Zr3Hf2RbN6 [P-3m1, #164]
functional: DFT-r2SCAN
theoretical density: 8.36 g/cm³
formation energy with respect to competing phases: 20 meV per atom
atomisation energy per atom: 6.67 eV atom⁻¹
DOS(EF): 0.23 per eV per atom

CdMgCa3O5 [P1, #1]
functional: DFT-r2SCAN
theoretical density: 4.40 g/cm³
formation energy with respect to competing phases: 53 meV per atom
atomisation energy per atom: 5.06 eV atom⁻¹

MgIrAl2 [Fm-3m]
functional: r2SCAN+rVV10
theoretical density: 7.71 g/cm³
formation energy with respect to competing phases: 113 meV per atom
atomisation energy per atom: 4.77 eV atom⁻¹
DOS(EF): 0.25 per eV per atom

Ca16Si3Sb2Te7 [Pm]
functional: r2SCAN+rVV10
theoretical density: 3.53 g/cm³
formation energy with respect to competing phases: 92 meV per atom
atomisation energy per atom: 3.88 eV atom⁻¹

Ta4Hf2YN8 [P2/m, #10]
functional: DFT-r2SCAN
theoretical density: 11.79 g/cm³
atomisation energy per atom: 7.30 eV atom⁻¹
DOS(EF): 0.102 per eV per atom

Cu2CaSe2 [P-3m1, #164]
functional: DFT-r2SCAN
theoretical density: 5.54 g/cm³
formation energy with respect to competing phases: 50 meV per atom
atomisation energy per atom: 3.96 eV atom⁻¹

Sb2TeS2 [R3m, #160]
functional: r2SCAN+rVV10
theoretical density: 5.36 g/cm³
formation energy with respect to competing phases: 45 meV per atom
atomisation energy per atom: 3.04 eV atom⁻¹

Be2MgTe2Se [P3m1, #156]
functional: r2SCAN+rVV10
theoretical density: 4.39 g/cm³
formation energy with respect to competing phases: 38 meV per atom
atomisation energy per atom: 3.66 eV atom⁻¹